First-principles data

When neutral Ti on the Rh site (TiRh) (next to 4 Rh and 8 Ti) in Rh3 Ta1 Ti2 in P4/mmm (24-atom supercell, elemental reference states) is calculated with DFT (PBEsol), the formation energy E_f is 1.3 eV.

When a neutral Ta-site vacancy (VTa) in Br6 Cs2 Ta1 in Fm3̄m (36-atom supercell, elemental reference states) is calculated with HSE06 hybrid DFT (remark: doubtful: it includes the strain energy of another functional's geometry), the formation energy E_f is 3.1 eV.

When a neutral Ti-site vacancy (VTi) in Cu2 Ge1 Ti1 in P4/mmm (32-atom supercell, elemental reference states) is calculated with r2SCAN meta-GGA, the formation energy E_f is 2.5 eV.

When neutral S on the Ge site (SGe) in Ge1 S3 Se3 Sn2 in P3m1 (36-atom supercell, elemental reference states) is calculated with HSE06+D3(BJ) (remark: doubtful: it includes the strain energy of another functional's geometry), the formation energy E_f is 2.0 eV.

We ran AM05 on a neutral Cu-site vacancy (VCu) (site 2 of 3) in Cu9 Y1 Zr2 in R3̄m (36-atom supercell, elemental reference states) (remark: doubtful: it includes the strain energy of another functional's geometry) and found that its formation energy E_f is 1.5 eV.

We ran r2SCAN meta-GGA on a neutral Ag-site vacancy (VAg) (next to 8 Ag and 4 In) in Ag12 In3 Sn1 in Fmmm (32-atom supercell, elemental reference states) and found that its formation energy E_f is 0.6 eV.

When the neutral Mo self-interstitial (Moᵢ) in I1 Mo3 Se3 in R3̄ (28-atom supercell, elemental reference states) is calculated with PET-MAD-S 1.6 (machine-learned potential), the formation energy E_f is 2.0 eV.

We ran DFT (PBEsol) on a neutral Y vacancy (site 1 of 2) in LaY3Te4 in Cmmm (48-atom cell, from the pure elements) and found that its formation energy E_f is 0.9 eV.

We ran r2SCAN meta-GGA on a neutral Ga-site vacancy (VGa) (next to 8 Ga, 2 Sr and 2 Zn) in Ga9 Sr1 Zn3 in P1̄ (26-atom supercell, elemental reference states) (remark: doubtful: it includes the strain energy of another functional's geometry) and found that its formation energy E_f is 0.0 eV.

We ran r2SCAN+D3(BJ)-ATM on a neutral N vacancy (4-fold site) in Li4Sr3Ge2N6 in C2/m (45-atom cell, from the pure elements) and found that its formation energy E_f is 3.3 eV.

When a neutral Mg-site vacancy (VMg) (site 4 of 4) in In3 Mg5 Sr2 in P4̄m2 (30-atom supercell, elemental reference states) is calculated with SG4 (remark: doubtful: it includes the strain energy of another functional's geometry), the formation energy E_f is 0.6 eV.

We ran rev-vdW-DF2 on a neutral Ga-site vacancy (VGa) in Ga1 Ge1 Ni2 O6 in R3 (40-atom supercell, elemental reference states) (remark: doubtful: it includes the strain energy of another functional's geometry) and found that its formation energy E_f is 4.6 eV.

We ran r2SCAN meta-GGA on a neutral Sn-site vacancy (VSn) (next to 3 Ge and 1 Sn) in ordered Sn₀.₂₅Si₀.₂₅Ge₀.₅ in Pm (32-atom supercell, elemental reference states) and found that its formation energy E_f is 2.4 eV.

When a neutral Mo vacancy in Ta2MoAlN2 in P21/m (24-atom cell, from the pure elements) is calculated with DFT (PBEsol), the formation energy E_f is 1.8 eV.

We ran MACE-MPA-0 (machine-learned potential) on a neutral Co-site vacancy (VCo) (site 2 of 4) in Co12 Mo1 Nb2 Ta1 in I4mm (32-atom supercell, elemental reference states) and found that its formation energy E_f is 1.9 eV.

When a neutral Si-site vacancy (VSi) (site 4 of 5) in Si11 Sn1 in C222 (in the tin-rich limit, using a cell of 24 atoms) is calculated with r2SCAN meta-GGA, the formation energy E_f is 3.6 eV.

When the neutral Lu self-interstitial (Luᵢ) in Ge6 Lu4 Rh7 in Im3̄m (34-atom supercell, elemental reference states) is calculated with PET-MAD-S 1.6 (machine-learned potential), the formation energy E_f is 3.9 eV.

When neutral I on the Mg site (I_{Mg}) in I6 Mg2 V1 in P3̄1m (27-atom supercell, elemental reference states) is calculated with rVV10 (remark: doubtful), the formation energy E_f is 4.1 eV.

We ran r2SCAN+rVV10 on neutral Ni on the Al site (NiAl) in Al1 Ni1 Rh2 in P4/mmm (32-atom supercell, elemental reference states) and found that its formation energy E_f is 2.6 eV.

We ran PET-MAD-S 1.6 (machine-learned potential) on a neutral Al-site vacancy (VAl) (next to 8 Al and 4 Cu) in Al7 Cu1 in P1 (in the aluminum-rich limit, using a cell of 32 atoms) and found that its formation energy E_f is 0.7 eV.

When a neutral Ge-site vacancy (VGe) in Al1 Ba1 Ge1 Zn2 in I4mm (25-atom supercell, elemental reference states) is calculated with BEEF-vdW (remark: doubtful: it includes the strain energy of another functional's geometry), the formation energy E_f is 1.8 eV.

When neutral Nb on the Au site (NbAu) in Au2 Nb2 Rh1 in Immm (35-atom supercell, elemental reference states) is calculated with PET-MAD-S 1.6 (machine-learned potential), the formation energy E_f is 0.5 eV.

When neutral interstitial H (Hᵢ) in In3 Mg12 Rh1 in P4/mmm (32-atom supercell, elemental reference states) is calculated with OFR2 (remark: doubtful: it includes the strain energy of another functional's geometry), the formation energy E_f is 0.0 eV.

We ran optB88-vdW on neutral Zn on the Au site (ZnAu) (next to 2 Ag, 3 Au and 7 Zn) in Ag2 Au5 Zn5 in C2/m (36-atom supercell, elemental reference states) (remark: doubtful: it includes the strain energy of another functional's geometry) and found that its formation energy E_f is 0.3 eV.